* HfSnS$_{4}$ [P$\bar{3}$m1], neutral vacant Hf site, 36-atom cell, from the pure elements: vdW-DF2 (remark: doubtful: it includes the strain energy of another functional's geometry) defect formation enthalpy ΔH$_{f}$ 7.34 eV
* Rb [I4/mmm], (001) surface, 16.0 Å film: DFT-HSE06 (remark: doubtful) N(E) within ~0.2 eV of E$_{F}$ 0.967 states/eV per atom
* Sc$_{8}$AsP$_{3}$Se$_{4}$ [R$\bar{3}$m]: DFT-r2SCAN N(E) within ~0.4 eV of E$_{F}$ 0.391 states/eV per atom, mixing energy relative to Sc$_{2}$AsSe and Sc$_{2}$PSe in the R$\bar{3}$m structure 1.600 meV/atom
* (100) CrMnSb$_{2}$O$_{8}$ surface [Cmmm], 9.6 Å film: r2SCAN+rVV10 (remark: not the ground state) work function 5.87 eV
* (001) Ti$_{2}$AlO$_{5}$ surface [Cmcm], 14.5 Å film: DFT (LDA) work function 3.24 eV
* Ti3N4 [Pnma]: DFT (LDA) (remark: doubtful: it includes the strain energy of another functional's geometry) formation energy per atom -1.72 eV atom⁻¹
* Pd$_{13}$Te$_{3}$ [Fd$\bar{3}$m], Ni replacing Pd (next to 1 Te), 1 in 26: DFT-PBEsol N(E) within ~0.4 eV of E$_{F}$ 0.645 states/eV per atom
* Zr$_{3}$Pt$_{2}$NiGe$_{3}$ [Imm2]: r2SCAN+rVV10 cell volume per atom 18.5 Å³ per atom
* Nb3C2 [R-3c], (0001) surface, 10.0 Å film: r2SCAN+SOC N(E) within ~0.2 eV of E$_{F}$ 0.611 states/eV per atom
* In$_{4}$GaAl$_{2}$P$_{7}$ [Imm2], S replacing P (site 3 of 7), 1 in 14: DFT-r2SCAN lattice parameter a 4.077 Å, b-axis length 4.038 Å, cell parameter along the c axis 39.93 Å, mean dopant-site bond length (CN = 4) 2.540 Å, lattice volume change on a per-atom basis 0.555 %
* (010) Pd$_{3}$Sb$_{2}$ surface [Ibam], 5.4 Å film: DFT-r2SCAN mean nearest-neighbour distance 2.619 Å, slab thickness between the outermost nuclei 3.174 Å, minimum distance between any two atoms 2.611 Å
* Sc2ZrIr9 [P4/mmm], neutral Ir-on-Sc antisite, 24-atom cell, from the pure elements: DFT-PBEsol defect formation enthalpy ΔH$_{f}$ 2.04 eV
* Ba$_{2}$RuIrGa$_{6}$ [Fm$\bar{3}$m], Ni replacing Ru, 1 in 4: DFT-PBEsol N(E) within ~0.4 eV of E$_{F}$ 0.363 states/eV per atom
* MoCo$_{2}$ [P6$_{3}$/mmc]: EAM (force field) cell volume per atom 13.0 Å³ per atom
* KCd4As3 [R-3m]: DFT-HSE06 N(E) within ~0.4 eV of E$_{F}$ 0.038 states/eV per atom
* K5CoSeO2 [P4/mmm], neutral Se vacancy (VSe), 36 atoms/cell: DFT-r2SCAN net spin magnetization integrated over the cell 8 Bohr magnetons, maximum site-projected spin moment 1.758 Bohr magnetons
* Y$_{3}$Au$_{2}$Ag [P4/mmm], neutral vacant Y site (14-fold site), 24-atom cell: DFT-r2SCAN N(E) within ~0.4 eV of E$_{F}$ 0.682 states/eV per atom
* PdIn$_{2}$ [C2/m], Sn replacing In (11-fold site), 1 in 24: DFT-r2SCAN ΔE$_{sub}$ 0.12 eV
* Ta10W [C2/m], (100) surface, 17.5 Å film: DFT-r2SCAN mean nearest-neighbour distance 2.756 Å, slab thickness between the outermost nuclei 16.70 Å, minimum distance between any two atoms 2.611 Å
* NbW [Amm2]: DFT-HSE06 (remark: doubtful: it includes the strain energy of another functional's geometry) formation energy per atom -0.04 eV atom⁻¹
* Mg$_{2}$LaSi$_{2}$ [P4/mmm], neutral native Si interstitial, 40-atom cell, from the pure elements: DFT-PBEsol defect formation enthalpy ΔH$_{f}$ 2.28 eV
* Ti$_{2}$CrZn [P4/mmm], Ta replacing Ti, 1 in 16: r2SCAN+SOC ΔE$_{sub}$ 0.14 eV
* (100) Ba$_{2}$ZnBi$_{2}$ surface [Cmc2$_{1}$], 4.9 Å film: DFT-HSE06 computed direct gap E$_{g}$,dir 1.395 eV
* rock-salt MgO: DFT-HSE06 median optical transition energy 13.55 eV